At the LDA level, ordered ZrBr1.5Cl2.5 in No. 1 (remark: doubtful) shows a hole mass (harmonic mean over directions) of 2.113 m_e.
According to MACE-MPA-0 (machine-learned potential), ZrScAg6 in No. 187 has an elastic constant C44 of 35.19 GPa, a highest zone-centre vibration of the computed cell of 166.3 cm⁻¹, a Poisson's ratio (Hill average) of 0.335, a longitudinal speed of sound in a polycrystal of 3.834 km/s, a transverse speed of sound in a polycrystal of 1.908 km/s and an elastic Debye temperature of 239.6 K.
According to rev-vdW-DF2, TiNbSi2(010) in No. 71 (4.5 Å film) has a work function of 3.96 eV.
At the HSE06+D3(BJ) level, a neutral Se_Te center in ordered CdSe0.5Te0.5 in No. 160 (under -1.2% of biaxial strain in the (0001) plane ({111} on the underlying cubic axes), 28-atom cell) shows a calculated widest gap near the Fermi level of 1.098 eV and a calculated gap between filled and empty levels of 1.098 eV.
According to PBEsol, Zr3C2N(10-10) in No. 162 (4.9 Å film) has a calculated band gap of 0.00 eV.
According to PBEsol, Ni6In2BiSb in No. 25 has an energy of formation of -0.05 eV/atom.
According to r2SCAN, C54 TiGe2(001) (8.7 Å film) has a mean distance to the nearest neighbour of 2.612 Å, a distance between the film's outermost nuclei of 6.822 Å and a shortest distance between two atoms of 2.562 Å.
At the PBE level, WRuO4 in No. 65 shows a lowest optical phonon at the zone centre (negative if imaginary) of 135.1 cm⁻¹.
At the PBE level, the (111) surface of AuGa2 in Fm-3m (10.5 Å film) shows a density of states within about 0.2 eV of the Fermi level of 0.422 states/eV per atom.
According to LDA, TaVF(010) in No. 8 (6.1 Å film) has a work function of 3.91 eV.
At the PBE level, TiMoC(11-20) in No. 156 (6.0 Å film) shows a mean distance to the nearest neighbour of 2.050 Å, a distance between the film's outermost nuclei of 4.532 Å and a shortest distance between two atoms of 1.977 Å.
According to PBEsol, PdNiSi2 in No. 26 has a volume of 13.2 Å³/atom.